Compound; Symmetry; Functional; Result
Mg4Zn; I4/m; DFT (r2SCAN); "magnitude of CQ(Zn) 0.325 MHz; position of the highest-frequency peak in the zinc NQR spectrum 0.097 MHz"
Ba4GeP; I4_1/amd; DFT (r2SCAN); "magnitude of CQ(Ge) 1.63 MHz; position of the highest-frequency peak in the germanium NQR spectrum 0.272 MHz; zz component of the P electric-field-gradient tensor in its principal axis system -0.11 ×10²¹ V/m²; quadrupole asymmetry parameter for phosphorus 0.00"
Sc2ZrNi3; Cmmm; DFT (r2SCAN); "magnitude of CQ(Zr) 4.67 MHz; position of the highest-frequency peak in the zirconium NQR spectrum 1.37 MHz"
CaMg2Cu9; P6_3/mmc; DFT (r2SCAN); "magnitude of CQ(Mg) 0.572 MHz; position of the highest-frequency peak in the magnesium NQR spectrum 0.172 MHz"
LaPdPtAl; R3m; DFT (r2SCAN); "magnitude of CQ(Pd) 144 MHz; position of the highest-frequency peak in the palladium NQR spectrum 43.2 MHz; zz component of the Al electric-field-gradient tensor in its principal axis system 3.49 ×10²¹ V/m²; quadrupole asymmetry parameter for aluminum 0.00; magnitude of CQ(Al) 12.4 MHz; position of the highest-frequency peak in the aluminum NQR spectrum 3.71 MHz"
KGaSiO4; P31c; DFT (r2SCAN); "magnitude of CQ(Ga) 8.19 MHz; position of the highest-frequency peak in the gallium NQR spectrum 4.09 MHz; zz component of the Si electric-field-gradient tensor in its principal axis system 0.26 ×10²¹ V/m²; quadrupole asymmetry parameter for silicon 0.00"
LiMnH3; Pmmn; DFT (r2SCAN); "magnitude of CQ(Mn) 21.6 MHz; position of the highest-frequency peak in the manganese NQR spectrum 6.07 MHz"
CaMg2FeH8; P-3m1; DFT (r2SCAN); "magnitude of CQ(Mg) 2.66 MHz; position of the highest-frequency peak in the magnesium NQR spectrum 0.798 MHz; zz component of the Fe electric-field-gradient tensor in its principal axis system 0.96 ×10²¹ V/m²; quadrupole asymmetry parameter for iron 0.00"